At the PBEsol level, Sc3AlO6 (R3) shows a volume of 10.7 Å³ per atom.
According to PBE, Na2SnMoO6 (R-3) has a volume of 12.0 Å³ per atom.
At the LDA level, ThSi2 (P6/mmm) shows a density of states within about 0.2 eV of the Fermi level of 0.519 states/eV per atom, a mean Fermi velocity of 5.973 10⁵ m/s and an energy relative to the I41/amd structure of -8.14 meV/atom.
At the WC level, ScCu3In2O6 (C2/m) (ε_biax = +1.6% in the (001) plane) shows a mean electron effective mass of 0.61 electron masses.
According to LDA, Li8WO6 (R-3) (remark: doubtful: it includes the strain energy of another functional's geometry) has a formation energy of -2.10 eV per atom.
At the r2SCAN level, EuSrAsI (R3m) (shear strain of +6.75% between the [1-100] and [0001] directions) shows a net magnetic moment of 1.75 μB per atom.
At the WC level, ordered Mg0.75Zn0.25O (R-3m) shows a theoretical band gap of 3.30 eV.
According to PET-MAD-S 1.6 (machine-learned potential), SnCuPF (P4/mmm) has a bulk modulus of 73 GPa.
According to HSE06, B3 MgO (at the lattice parameters of ZnO) has a theoretical smallest direct gap of 5.321 eV. As measured, unstrained MgO (rock-salt, Fm-3m) has a band gap of 7.8 eV (approximate).
According to RPBE, Tc2N (P63/mmc) has a density of states within about 0.2 eV of the Fermi level of 0.536 states/eV per atom.
At the PET-OMat-S (machine-learned potential) level, Mn3PtNi8 (P4/mmm) (ε_biax = +1.2% in the (001) plane) shows an energy relative to the unstrained cell of 2.240 meV/atom and a mean in-plane stress, positive in tension of 2.475 GPa.
According to WC, SnSe (F-43m) (remark: doubtful: it includes the strain energy of another functional's geometry) has an energy relative to the rocksalt structure of 373.7 meV/atom.
At the PBEsol level, LiInSe2 (P3m1) shows a lowest optical phonon at the zone centre (negative if imaginary) of 38.59 cm⁻¹.
At the PBE level, WZ GaAs shows a transverse speed of sound in a polycrystal of 2.778 km/s and an elastic Debye temperature of 318.0 K. When GaAs (F-43m) is measured, the transverse speed of sound is 3.35 km/s (300 K) and the Debye temperature is 344 K (0 K).
At the PBE level, TmFe5Ge (Pnma) shows a volume of 13.8 Å³ per atom.
At the PBEsol level, Sn5CdO6 (Cm) shows a mean electron effective mass of 0.27 electron masses.